DFT results

| Crystal | Space group | Case | Method | Remark | Result |
|---|---|---|---|---|---|
| gas-phase electron-impact dissociative ionization InBr<sub>2</sub> + e⁻ → Br⁺ + InBr + 2e⁻ | - | - | PBE0-D3(BJ)//ωB97X-D3(BJ) | not checked against measurements | thermodynamic threshold (T = 0 K) 13.29 eV |
| wurtzite BeO | P63mc | H on O's site, charge -1, H relaxed off the site, like an interstitial beside a vacancy | DFT-r2SCAN | - | H off-centering distance d<sub>off</sub> 1.70 Å |
| gas-phase transition state en route from MoOCl<sub>4</sub> and HI to the addition product Mo(OH)Cl<sub>4</sub>I | - | on the S = 0 spin surface | ωB97X-D3(BJ) | - | magnitude of the imaginary wavenumber 1468 cm⁻¹; Σq_Hirshfeld (atoms of reactant 1) -0.03 e |
| Ge–H bond cleavage in Ge(OH)<sub>3</sub>-H by F⁻ in aqueous solution | - | with 3 extra explicit water molecules and 1 M etchant, via an associative route | ωB97M-V/C-PCM//B3LYP-D4 | this method missed its lab check; the change with temperature is unreliable; ωB97M-V's barriers for Ge and SiGe are far above those from measured etch rates | log10 of the per-bond transition state theory rate in s⁻¹ at 80 °C in 1 M etchant -8.1 |
| Mo interstitial in a-Zr<sub>41</sub>Si<sub>11</sub>N<sub>48</sub> | - | seeded in the largest open-volume sites and relaxed, site-averaged | DFT-r2SCAN | a learned potential made the glass | Bader charge of Mo at the transition state of the easiest hop 0.71 e; Bader volume of Mo at the saddle point of the lowest-barrier hop 17.4 Å3; μ(Mo) at the saddle point, lowest-barrier hop 0.5 μB; nearest-neighbor distance of Mo at the saddle point of the lowest-barrier hop 2.04 Å |
| F solute at the fcc Rh Σ7 (321)[-111] STGB | - | substitutional at Rh site, 3.7 solute atoms/nm² | PBEsol + Landauer transport | the same calculation in r2SCAN missed its lab check on pure metals' clean boundaries; the solute changed the boundary's structure; may not be converged | solute-induced increase in specific grain boundary resistance 0.095 fΩ m²; AR 0.602 fΩ m²; electron reflection coefficient R (mean) 58.0 %; area-normalized Landauer conductance 0.9637 ×10¹⁵ S/m² |
| α-cristobalite SiO2(101) with 4.9 single silanols per nm² | - | O atom (in C12H29HfO4; bonded to C and Hf; one of 3 alike) of reacted Hf(OiPr)4 (turned into C12H29HfO4 (with H from the slab, on O)), coverage 0.61 per nm² | HSE06 ΔSCF on r2SCAN+rVV10 geometries | its lab check passed, but had no case like this; other products may be lower | O 1s BE (vs. E<sub>vac</sub> of the adsorbate-free surface, one-point calibration to experiment) 536.00 eV; ΔE<sub>B</sub>(O 1s) relative to the substrate line -1.95 eV |
| perovskite-structured LaAlO<sub>3</sub> | - | film orientation: (110), biaxial strain: +2%, SG: C2/c | r2SCAN+rVV10 | not checked against measurements | effective coordination number of Al 6; maximum displacement of aluminum atoms from their ideal sites 0.00 Å; maximum displacement of oxygen atoms from their ideal sites 0.20 Å |
| nitrogen as an impurity at the asymmetrical 52.2° (3 -4 0)//(2 -11 10) boundary (Σ = 75) in b.c.c. tungsten | - | lowest arrangement found, 2.66 solute atoms per nm² | PBEsol + Landauer transport | the same calculation in r2SCAN missed its lab check on pure metals' clean boundaries | solute-induced increase in specific grain boundary resistance 0.12 fΩ m²; AR 1.60 fΩ m²; R̄ (incident from (3 -4 0) grain) 58.6 %; R̄ (incident from (2 -11 10) grain) 59.1 %; area-normalized Landauer conductance 0.3676 ×10¹⁵ S/m² |
| formation of neutral [VO<sub>2</sub>Cl(H<sub>2</sub>O)<sub>3</sub>] and H⁺ from the [VOCl(OH)(H<sub>2</sub>O)<sub>3</sub>]⁺ cation in water | - | - | r2SCAN-D4/SMD//B3LYP-D4 with 12 explicit outer waters | the same calculation in ωB97M-V/SMD missed its lab check; the method's mean absolute error on like measurements is 2.6 log units | pK_a at 25 °C -1.3 |
| H-covered Si0.25Ge0.75(001)-2×1 | - | reaction H* + H* → H2(g) (recombinative desorption) at the two atoms of one dimer (Si-H and Si-H), 2.51 nm² cell | r2SCAN+rVV10 | not checked against measurements; one random arrangement of the alloy | overall reaction energy, products separated 2.16 eV; energy change of reaction up to the adsorbed products 2.12 eV; energy of desorption of the gaseous product 0.04 eV |
| InGaZnO<sub>4</sub> in a low-density amorphous state at 5.53 g/cm³ | - | O atom (bonded to 2 In and 1 Ga; 2.47 Å from the defect) at interstitial H (charge -1; as a hydroxyl; nearest metals Zn at 2.5 Å, Zn at 2.5 Å, In at 2.6 Å, Ga at 2.7 Å and Ga at 2.9 Å) | HSE06 on r2SCAN geometries | such values missed their lab check; a learned potential made the glass; metals trap two of the electrons, and in HSE06 such forms are almost never as stable as charge +1 | nuclear quadrupole coupling constant C_Q of ¹⁷O 5.38 MHz |
| p(2×1)-O/Mo(110) (0.5 ML, threefold hollow) | - | surface Mo atom (bonded to O and 10 Mo, and to C of the adsorbate; 1.0 Å below the adsorbate-free surface's top heavy atom) beside reacted AlEt3 (split into C4H10Al (on O) and C2H5 (on Mo)), surface coverage 0.89 nm⁻² | PBEsol ΔSCF on r2SCAN+rVV10 geometries | its lab check passed, but had no case like this; other products may be lower | Mo 3d5/2 binding energy (referenced to the Fermi level, calibrated to one measured line) 228.12 eV; ΔE<sub>B</sub>(Mo 3d5/2) relative to the substrate line 0.22 eV |
| one chlorine atom adsorbed on the bare (001) face of β-phase Mo<sub>2</sub>N | - | - | transition-state theory on r2SCAN+rVV10 with rev-vdW-DF2's prefactor | this method missed its lab check on barriers; the slab's magnetism may be an artefact | adatom hop rate per path along the easy diffusion direction at 25 °C 5.2e+08 s⁻¹; adatom hop rate per path along the easy diffusion direction at 100 °C 2.7e+09 s⁻¹; adatom hop rate per path along the easy diffusion direction at 250 °C 1.8e+10 s⁻¹; adatom hop rate per path along the easy diffusion direction at 400 °C 4.9e+10 s⁻¹ |
| α-trisilicon tetranitride | - | point defect Ca<sub>Si</sub>, substitutional on Wyckoff letter c (multiplicity 6), nitrogen coordination number 4, mean neighbour distance 1.74 Å | DFT-r2SCAN | this charge state isn't settled | closest calcium–nitrogen distance, charge state +4 2.37 Å; Ca displacement from the ideal lattice site, charge state +4 2.11 Å; closest calcium–nitrogen distance, charge state +2 2.27 Å; Ca displacement from the ideal lattice site, charge state +2 2.17 Å; closest calcium–nitrogen distance, charge state -1 2.27 Å; Ca displacement from the ideal lattice site, charge state -1 2.04 Å |
| the gas-phase dissociation TiH2Cl → TiHCl + H | - | - | r2SCAN-D4//ωB97X-D3(BJ) | not checked against measurements | BDE(0 K) 2.54 eV |